First-principles data

Within r²SCAN, Pd4H3 in Cmmm is found to have a density of 10.65 g/cm³, an energy above competing phases of 41 meV/atom, a cohesive energy of 3.40 eV/atom and a states at Fermi level of 0.25 per eV per atom.